HSE12 run on Sr2AuIn3(010) (Cm, no. 8), 7.3 Å film (remark: doubtful: it includes the strain energy of another functional's geometry) finished: surface energy = 0.77 J/m2
DFT-PBEsol run on Sr2Pd2In3(001) (C2/m, no. 12), 13.9 Å film finished: surface energy = 0.96 J/m2
DFT-HSE06 run on Hf2Co3Si4 (P21/c), (001) surface, 7.2 Å film (remark: doubtful: it includes the strain energy of another functional's geometry) finished: surface energy = 2.48 J/m2
r²SCAN+rVV10 run on TaCo8(110) (I4/mmm, no. 139), 10.6 Å film finished: surface energy = 2.74 J/m2
r²SCAN+D3(BJ) run on Na4UO5(001) (I4/m, no. 87), 6.9 Å film (remark: doubtful: it includes the strain energy of another functional's geometry) finished: surface energy = 0.79 J/m2
PET-OMat-S (machine-learned potential) run on AgCuSnTe3 (P21/m), (010) surface, 4.3 Å film finished: surface energy = 0.20 J/m2
r²SCAN+rVV10 run on NiAuSn2(001) (Pmmn, no. 59), 9.0 Å film finished: surface energy = 1.07 J/m2
HSE12s run on Au2In(101) (I4/mcm, no. 140), 6.8 Å film (remark: doubtful: it includes the strain energy of another functional's geometry) finished: surface energy = 0.60 J/m2
r²SCAN+D3(BJ)-ATM run on AlBAs2 (P-4m2), (100) surface, 9.1 Å film finished: surface energy = 1.02 J/m2
DFT (LDA) run on Ni5Ga4Al(110) (P4/mmm, no. 123), 6.1 Å film (remark: doubtful: it includes the strain energy of another functional's geometry) finished: surface energy = 1.58 J/m2
DFT-r2SCAN run on PdNiSn2(11-20) (P-3m1, no. 164), 8.0 Å film finished: surface energy = 1.23 J/m2
PET-MAD-S 1.6 (machine-learned potential) run on La2PtPd(11-20) (R-3m, no. 166), 6.3 Å film finished: surface energy = 1.10 J/m2
r²SCAN+SOC run on SrCa5Mg4 (P4/mmm), (110) surface, 11.1 Å film (remark: doubtful: it includes the strain energy of another functional's geometry) finished: surface energy = 0.56 J/m2
HISS run on HfPd5In4(110) (P4/mmm, no. 123), 9.4 Å film (remark: doubtful: it includes the strain energy of another functional's geometry) finished: surface energy = 1.07 J/m2
DFT-PBEsol run on Ca2MgSe3(100) (Immm, no. 71), 8.1 Å film finished: surface energy = 0.82 J/m2
BLYP run on K2Na2HgAs2 (R-3m), (11-20) surface, 13.3 Å film (remark: doubtful: it includes the strain energy of another functional's geometry) finished: surface energy = 0.27 J/m2
SG4 run on LaRuIrB2(100) (I-4m2, no. 119), 5.9 Å film finished: surface energy = 2.50 J/m2
DFT-PBEsol run on TiTaMo3(010) (Fmm2, no. 42), 6.8 Å film finished: surface energy = 2.80 J/m2
TM run on Rh2AgSn4(10-11) (R-3m, no. 166), 3.6 Å film (remark: doubtful: it includes the strain energy of another functional's geometry) finished: surface energy = 1.06 J/m2
BEEF-vdW run on MgCd4S2Te3(11-20) (R3m, no. 160), 8.8 Å film (remark: doubtful: it includes the strain energy of another functional's geometry) finished: surface energy = 0.25 J/m2
r²SCAN+rVV10 run on Ba2Pb(001) (Pnma, no. 62), 5.3 Å film finished: surface energy = 0.59 J/m2
DFT-r2SCAN run on FePdSb4(001) (P21/c, no. 14), 9.6 Å film (remark: doubtful: it includes the strain energy of another functional's geometry) finished: surface energy = 0.50 J/m2
DFT-r2SCAN run on Cs2AuMnBr6(100) (I4/mmm, no. 139), 7.7 Å film finished: surface energy = 0.13 J/m2
DFT-HSE06 run on La2PdGa(110) (P4/mmm, no. 123), 10.3 Å film (remark: doubtful: it includes the strain energy of another functional's geometry) finished: surface energy = 0.79 J/m2